Computed values

formula; space group; system; measured; method; remark; electron affinity (EA) [eV]
Ga₄TeSeS₂; -; two-dimensional (2D) nanosheet; -; HSE06; -; 3.42
norsethite MgBaC₂O₆(112̄0) surface; R3̄m, no. 166; 5.0 Å film; -; HSE06@PBE; -; 2.10
Ga₃AsSb₂(112̄0) surface; P3m1, no. 156; 4.2 Å film; -; PBEsol; -; 3.88
HfO₂(100) surface; P4₂/nmc, no. 137; 8.9 Å film; HfO2 (phase not stated): electron affinity 2.7 eV; LDA; -; 2.22
brannerite-type CdV2O6; C2/m; (010) surface, 7.1 Å film; -; vdW-DF-C09; -; 4.73
ZnCdSe₂(112̄0) surface; P3m1, no. 156; 6.1 Å film; -; LDA; -; 4.14
Ga₃PAs₂(101̄0) surface; P6₃mc, no. 186; 6.8 Å film; -; HSE06@PBE; -; 3.54
wurtzite MgTe; P63mc; (11-20) surface, 16.0 Å film; -; PBEsol; -; 3.33
BP; P63/mmc; sheet, 4 layers; -; PBE; -; 5.26
MoSTe; -; two-dimensional (2D) nanosheet; -; PBEsol; doubtful; 4.90
SnGeSb₄Te₈; P2/m, no. 10; two-dimensional (2D) nanosheet, 2 layers; -; r2SCAN; -; 4.17
Ge5SSeTe3; Cm; (010) surface, 6.2 Å film; -; HSE06; -; 4.16
SiSSe; -; sheet; -; r2SCAN; doubtful; 5.25
CuInS2; P3m1; (11-20) surface, 5.9 Å film; CuInS2 (chalcopyrite, I-42d): electron affinity 4.04 eV; PBE; -; 4.58
rock salt AgCl(001) surface; -; 16.8 Å film; AgCl (Fm-3m): electron affinity 3 eV; r2SCAN; -; 4.22
Ga₂InP₃(010) surface; Imm2, no. 44; 11.8 Å film; -; revPBE; doubtful: the k-points may have missed a band edge, or a crossing of bands; 4.24